First-principles data

Calculations on CrO8Pa2Tl [Cmmm] with r2SCAN yield a Cr–O nearest-neighbor distance of 2.02 angstrom, a Pa–O nearest-neighbor distance of 2.11 angstrom and a Tl–O nearest-neighbor distance of 2.12 angstrom.